DFT results

BiOBr monolayer supported on Au(100) was studied in r2SCAN+rVV10 with HSE06 band edges (remark: this method failed a lab check: a barrier's change between two contacts, against spectra), where its electron injection barrier equals -0.299 eV. Within r2SCAN+rVV10 with HSE06 band edges, a hexagonal NiAs(10-10)/rhombohedral TlBiS₂(10-14) Schottky contact (remark: this method failed a lab check: a barrier's change between two metals on one substrate) is found to have an electron injection barrier of 0.06 eV and a hole injection barrier of 0.18 eV. Within r2SCAN with HSE06 band edges, an Os/InGaP₂(001) stack (remark: this method failed a lab check: a barrier's change between two contacts on one III–V crystal; this method failed a lab check: a barrier's change between two nitrides or other such compounds on Si or Ge) is found to have an electron injection barrier of 0.79 eV and a hole injection barrier of 0.95 eV. Within r2SCAN+rVV10 with HSE06 band edges, a cubic HfN(100)/cubic PbS(100) Schottky contact (remark: this method failed a lab check: a barrier's change between two metals on one substrate) is found to have an electron injection barrier of 0.05 eV. a trigonal Sb₂Te(0001)/monoclinic Bi₂Se₃O₁₀(110) Schottky contact was studied in r2SCAN+rVV10 with HSE06 band edges (remark: this method failed a lab check: a barrier's change between two metals on one substrate), where its electron injection barrier equals 1.28 eV. Experiment gives Ni on Ga2O3 (β) a Schottky barrier for electrons of 1.07 eV (film, 298 K, Ni/Au contact on Si-doped epitaxial layer). Within r2SCAN with HSE06 band edges, a Ni/β-Ga₂O₃(-201) stack (remark: this method failed its lab check) is found to have an electron injection barrier of 0.89 eV and a hole injection barrier of 3.30 eV. Within r2SCAN with hybrid band edges, amorphous Y1O0.91N0.39 on Ga2AsP (remark: a learned potential made the glass; this method failed its lab check) is found to have a conduction band discontinuity (Y₁O₀.₉₁N₀.₃₉ minus Ga₂AsP) of 0.654 eV. Experimentally, Ag on SiO2 (amorphous) has a Schottky barrier for electrons of 4.2 eV (film, metal Fermi level to oxide conduction band edge). Within r2SCAN+rVV10 with HSE06 band edges, Ag(001) on SiO2(111) (α-cristobalite structure) is found to have an electron injection barrier of 2.04 eV. Within r2SCAN+rVV10 with HSE06 band edges, Bi₂Te₃ monolayer supported on TiN(110) (remark: this method failed a lab check: a barrier's change between two contacts, against spectra) is found to have an electron injection barrier of -1.038 eV and a hole injection barrier of 1.476 eV. a bcc Ta(100)/cubic PbS(100) Schottky contact was studied in r2SCAN+rVV10 with HSE06 band edges (remark: this method failed a lab check: a barrier's change between two metals on one substrate), where its electron injection barrier equals -0.01 eV. Bi₂Se₃ monolayer supported on Sn(100) was studied in r2SCAN+rVV10 with HSE06 band edges (remark: this method failed a lab check: a barrier's change between two contacts, against spectra), where its electron injection barrier equals -0.883 eV. Cu(111) on LiTaO3(11−20) (lithium niobate structure) was studied in r2SCAN+rVV10 with HSE06 band edges, where its electron injection barrier equals 1.20 eV.